First-principles data

PdNi [P-3m1]; r2SCAN meta-GGA; net moment 0.5 μB/atom
K2NiO2 [I4/mmm], -1% biaxial strain in the (001) plane; DFT (PBEsol); net moment 0.4 μB/atom